Calculated properties

With r2SCAN, we obtain for Th2PaPd5 in Amm2 a calculated band-gap energy of 0.0 eV.
With an optimally tuned hybrid with spin-orbit coupling, we obtain for CdSbO2Br in P21/m a calculated band-gap energy of 3.9 eV.
With r2SCAN, we obtain for CuAu4 in I4/m a calculated band-gap energy of 0.0 eV.
With r2SCAN, we obtain for ScCo3B in Pm-3m a calculated band-gap energy of 0.0 eV.
With evGW0, we obtain for Na2GeBr4 in Fmm2 a calculated band-gap energy of 4.2 eV.
Calculations on Pb2YTaO6 in Fm-3m with HSE06 yield a calculated band-gap energy of 3.4 eV.
Calculations on BaZnV2O7 in P21/c with r2SCAN+rVV10 yield a calculated band-gap energy of 3.5 eV.
With r2SCAN+rVV10, we obtain for LiGe2SbO6 in C2/c a calculated band-gap energy of 3.2 eV.
Calculations on CaYb2Ga2H2 in I4/mmm with PBE yield a calculated band-gap energy of 0.0 eV.
With HSE06, we obtain for Li2AgBiSe3 in P-1 a calculated band-gap energy of 2.1 eV.
Calculations on NaInTe2 in I4/mcm with r2SCAN+rVV10 yield a calculated band-gap energy of 0.9 eV.
Calculations on CsRb3AgSb in Cmcm with HSE06 yield a calculated band-gap energy of 0.8 eV.
Calculations on RbReO4 in I41/amd with HSE06 yield a calculated band-gap energy of 5.7 eV.
Calculations on LuCdCI in P-3m1 (start: r²SCAN) with GW (G₀W₀@r2SCAN) yield a calculated band-gap energy of 2.1 eV.
Calculations on ThAgSbO in P4/nmm with HSE06 yield a calculated band-gap energy of 0.2 eV.
Calculations on LiSr2AgAs2 in P-6m2 with HSE06 yield a calculated band-gap energy of 1.0 eV.